Calculated properties

At the r²SCAN level, Pd8AuGe2 [Immm] shows an unscreened free-carrier plasma energy ħω_p of 4.48 eV, a minimum Drude plasma frequency over polarization directions of 4.11 eV, a −ε′/ε″ (633 nm) of 0.52, a solar absorptance at zero transmittance of 34 %, a visible light transmission (VLT) through a 10 nm film of 26 % and a spectral width of the hyperbolic regime of 0.00 eV.